First-principles data

an isolated pair of neutral Cu and Cs atoms, lowest electronic state found | scalar-relativistic r²SCAN (remark: the basis may hold a barely bound electron too tightly) | energy of the next electron configuration found above the lowest (0.4 Å apart) 0.20 eV
As–Os pair (neutral atoms, isolated), lowest of the calculated electronic states | scalar-relativistic r²SCAN | energy of the next electron configuration found above the lowest (0.35 Å apart) 0.16 eV | energy of the next electron configuration found above the lowest (0.4 Å apart) 0.72 eV | energy of the next electron configuration found above the lowest (0.45 Å apart) 0.89 eV | energy of the next electron configuration found above the lowest (0.5 Å apart) 0.66 eV | energy of the next electron configuration found above the lowest (1.1 Å apart) 0.67 eV | energy of the next electron configuration found above the lowest (1.3 Å apart) 0.79 eV